PBEsol+D3(BJ) predicts that Mg2Zn2S3Se in Pm (-0.8% uniaxial strain along [010]) has a strain-induced change in total energy of 0.282 meV per atom and an axial stress under uniaxial loading (tensile positive) of -0.524 GPa.
PET-MAD-S 1.6 (machine-learned potential) predicts that GaInAsSb in #156 ((112̄0) in-plane biaxial strain of +1.5%, no out-of-plane cell relaxation) has a strain-induced change in total energy of 4.752 meV per atom and an avg. in-plane stress (+ = tension) of 1.729 GPa.